| Formula | Space group | Case | Theory | Remark | Result |
|---|---|---|---|---|---|
| ReMoO6 | No. 123 | +0.8% equibiaxial strain in (001) | PBEsol | doubtful | strain energy 3.179 meV/atom |
| La2Lu2N3F3 | Pm | +2% biaxial strain in the (001) plane | r2SCAN | - | strain energy 5.883 meV/atom; mean in-plane stress σ∥ (positive = tensile) 3.181 GPa |
| ScInN2 | No. 166 | +2% equibiaxial strain in (0001) | PBEsol | - | strain energy 12.46 meV/atom; mean in-plane stress σ∥ (positive = tensile) 8.162 GPa |
| alpha-cristobalite silicon dioxide | No. 92 | ε_[001] = -1%, uniaxial | PBEsol | - | strain energy 0.436 meV/atom; σ (uniaxial, tension positive) -0.415 GPa |
| β-LaSc3B4O12 | R32 | -3% uniaxial strain along [1-100], other dimensions held | PET-OMat-S (machine-learned potential) | - | strain energy 8.849 meV/atom; σ (uniaxial, tension positive) -8.442 GPa |
| TlSe-type InGaSe2 | - | +0.75% equibiaxial strain in (110) | r2SCAN | - | strain energy 0.539 meV/atom; mean in-plane stress σ∥ (positive = tensile) 0.489 GPa |
| CaCdGeP2 | No. 186 | ε_[11-20] = -2%, uniaxial | SevenNet-l3i5 (machine-learned potential) | - | strain energy 1.244 meV/atom; σ (uniaxial, tension positive) -0.823 GPa |
| CrWN2 | No. 187 | -1.5% equibiaxial strain in (0001) | PET-OMat-S (machine-learned potential) | - | strain energy 7.840 meV/atom; mean in-plane stress σ∥ (positive = tensile) -8.825 GPa |
| Pb2BiTaO6 | No. 38 | under +2.25% shear between [001] and [100] | SevenNet-0+D3(BJ) (machine-learned potential) | - | strain energy 0.062 meV/atom; shear stress τ 0.071 GPa |
| Sc2InGaO6 | No. 146 | +1% equibiaxial strain in (0001) | LDA | - | strain energy 2.551 meV/atom; mean in-plane stress σ∥ (positive = tensile) 3.641 GPa |
| GaAlP2 | R3m | +2.4% biaxial strain in the (0001) plane | PBE | - | strain energy 13.33 meV/atom; mean in-plane stress σ∥ (positive = tensile) 4.048 GPa |
| lithium indium oxide | No. 166 | ε_[0001] = +1.5%, uniaxial | PET-OMAD-S (machine-learned potential) | - | strain energy 0.960 meV/atom; σ (uniaxial, tension positive) 1.887 GPa |